compound; space group; functional; ρ_calc [g/cm3]; decomposition energy ΔEd (compound minus competing phases) [meV per atom]; N(EF) [per eV per atom]
orthorhombic HgMg2; Pnma; PBEsol; 6.64; -13; 0.39